Calculated properties

Compound  System  Method  Remark  IAO atomic charge of aluminum in the electronic ground state [e]
Al2O3 on Si(001)  Al atom (bonded to 5 O at 1.75 to 1.98 Å; 2.5 Å from the defect's centre; 2.0 Å into the amorphous Al2O3 from the interface) at an O vacancy with added 2 H (charge +2; 1.0 Å into the amorphous Al2O3 from the interface) in a stack  DFT-HSE06  one small model of the interface; includes a wider rearrangement of the stack; the passivant doesn't stay bonded at the defect  1.29
amorphous HfO2 film on amorphous Al2O3  Al atom (bonded to 3 O at 1.76 to 1.80 Å and 1 Al at 2.72 Å; 1.6 Å from the defect's centre; 3.1 Å into the amorphous Al2O3 from the interface) at an O vacancy (charge 0; 3.1 Å into the amorphous Al2O3 from the interface) in a stack  DFT-HSE06  one small model of the interface  1.11
amorphous Al2O3 film on amorphous SiO2  Al atom (bonded to 3 O at 1.68 to 1.79 Å and 1 H at 1.69 Å; bonded to the added H; 1.2 Å into the amorphous Al2O3 from the interface) at an O vacancy with added H (charge +1; 1.1 Å into the amorphous Al2O3 from the interface) in a stack  DFT-HSE06  one small model of the interface  1.28
Al2O3 on cation-terminated In0.5Ga0.5As(001)  Al atom (bonded to 4 O at 1.69 to 1.97 Å; 2.8 Å from the defect's centre; 3.4 Å into the amorphous Al2O3 from the interface) at an O vacancy (charge +2; 0.8 Å into the amorphous Al2O3 from the interface) in a stack  DFT-HSE06  one small model of the interface; the alloy is an ordered stand-in; atoms move off their sites  1.38
amorphous-Al2O3/β-Ga2O3(-201) stack  Al atom (bonded to 6 O at 1.91 to 2.14 Å; 3.5 Å from the defect's centre; 4.6 Å into the amorphous Al2O3 from the other interface) at interstitial H (charge +1; 4.5 Å into the amorphous Al2O3 from the interface) in a stack  DFT-HSE06  one small model of the interface; the glass has partly ordered; includes a wider rearrangement of the stack  1.28